Computed values

1. a-InGaZnO4 cooled at a rate of 270 × 10¹² K/s, O atom (bonded to 1 In and 2 Zn; to 1 In and 3 Zn without the defect; 3.55 Å from the defect) at an O vacancy holding two H (charge +2; as one H on metal and a hydroxyl; the missing O was bonded to 2 In, 1 Ga and 1 Zn; nearest metals Ga at 1.7 Å, Zn at 2.2 Å, In at 2.3 Å, In at 2.3 Å and In at 3.7 Å): LAK on r²SCAN geometries (remark: such values missed their lab check; a learned potential made the glass) quadrupole coupling C_Q of ¹⁷O 4.08 MHz